## hexagonal ZnS (0001)A [4H polytype] covered by Bi4Se3 (0001)
r2SCAN+rVV10 results
shortest interfacial contact distance: 2.46 angstrom
interface dipole potential step ΔV: 0.38 eV

## Ni3Hf/a-HfO2 interface
DFT-r2SCAN results
remark: a learned potential made the glass; this method failed a lab check: effective work function on HfO₂
metal gate effective work function: 3.935 eV